Computed values

[HSE06 hybrid DFT] MnFe4Co2Pd [P42/mmc] (remark: doubtful: it includes the strain energy of another functional's geometry): energy of formation = -0.17 eV per atom
[GGA-PBEsol] Hg3Pb2S6Zn [P3m1, trigonal]: energy of formation = -0.28 eV per atom
[BEEF-vdW] MnTi [P4/nmm, tetragonal] (remark: doubtful: it relaxed to a cell whose proportions differ from the given one's by over 8%): energy of formation = -0.06 eV per atom
[vdW-DF-C09] LiAlSe2 [I-42d] (remark: doubtful: it includes the strain energy of another functional's geometry): energy of formation = -1.12 eV per atom
[HSE06+D3(BJ)] NbSe4Te2V2 [P3m1, trigonal] (remark: doubtful: it includes the strain energy of another functional's geometry): energy of formation = -0.68 eV per atom
[r2SCAN meta-GGA] Ge4HfPt4Zr2 [Immm, orthorhombic]: energy of formation = -0.82 eV per atom
[GGA-PBEsol] NaSe2Tm [R-3m, rhombohedral]: energy of formation = -1.53 eV per atom
[GGA-PBEsol] Fr4P2Zn [R-3m, rhombohedral]: energy of formation = -0.31 eV per atom
[r2SCAN meta-GGA] Cs2FeH4 [I4/mmm, tetragonal] (remark: doubtful: it includes the strain energy of another functional's geometry): energy of formation = -0.07 eV per atom
[GGA-PBEsol] SrAgO2 [P4/mmm]: energy of formation = -1.58 eV per atom
[RPA@r²SCAN] NbPt [R-3m]: energy of formation = -0.36 eV per atom
[WC] Al3Ga2InN6 [Amm2, orthorhombic] (remark: doubtful: it includes the strain energy of another functional's geometry): energy of formation = -0.83 eV per atom
[rev-vdW-DF2] Pb4S7Sn3 [Imm2, orthorhombic] (remark: doubtful: it includes the strain energy of another functional's geometry): energy of formation = -0.63 eV per atom
[HSE06 hybrid DFT] AlAs2BGaP [P1, triclinic], P1 ordered phase, 50% dissimilar pairs: energy of formation = -0.26 eV per atom
[r2SCAN meta-GGA] Mg3S3Sn2Te2 [R3m, rhombohedral] (remark: doubtful: it includes the strain energy of another functional's geometry): energy of formation = -0.89 eV per atom
[GGA-PBEsol] Al5MoNiTi [P2, monoclinic]: energy of formation = -0.33 eV per atom
[HSE06 hybrid DFT] As2Cs3In3 [R-3m, rhombohedral] (remark: doubtful: it includes the strain energy of another functional's geometry): energy of formation = -0.12 eV per atom
[PET-OMat-S (machine-learned potential)] CeAsSb [P4/nmm]: energy of formation = -0.94 eV per atom
[HSE06 hybrid DFT] Ge3Hg3Se5Te [C2/m, monoclinic] (remark: doubtful: it includes the strain energy of another functional's geometry): energy of formation = -0.09 eV per atom
[HSE06 hybrid DFT] CaRh3Sn2 [P6/mmm, hexagonal]: energy of formation = -0.71 eV per atom
[PET-OMat-S (machine-learned potential)] Al4As4Bi3In3 [R3m, rhombohedral]: energy of formation = -0.12 eV per atom
[SevenNet-l3i5 (machine-learned potential)] Tl2PdF3Br [Amm2]: energy of formation = -1.38 eV per atom
[WC] CoHf3Ni2Si3 [P3m1, trigonal] (remark: doubtful: it includes the strain energy of another functional's geometry): energy of formation = -0.49 eV per atom
[r2SCAN meta-GGA] CaGeMg [P-62m, hexagonal]: energy of formation = -0.64 eV per atom
[HSE06 hybrid DFT] Al5Cu3Ru [I-4m2, tetragonal] (remark: doubtful: it includes the strain energy of another functional's geometry): energy of formation = -0.02 eV per atom
[GGA-PBEsol] GaGeKO4 [I-4, tetragonal], I-4 ordered phase, 33% dissimilar pairs: energy of formation = -1.84 eV per atom
[PET-OMat-S (machine-learned potential)] AlGaSSe2 [P43, tetragonal]: energy of formation = -0.75 eV per atom
[SCAN] Au5SbSn [P4/mmm, tetragonal] (remark: doubtful: it includes the strain energy of another functional's geometry): energy of formation = 0.02 eV per atom
[MACE-MPA-0 (machine-learned potential)] In7Sn2 [P-31m]: energy of formation = 0.01 eV per atom
[r2SCAN meta-GGA] Co4In3Ni3 [P3m1, trigonal]: energy of formation = 0.40 eV per atom
[TPSS] IrRu4Ag [P3m1] (remark: doubtful: it includes the strain energy of another functional's geometry): energy of formation = 0.12 eV per atom
[DFT-LDA] MgVIr4Ga2 [P4/mmm]: energy of formation = -0.43 eV per atom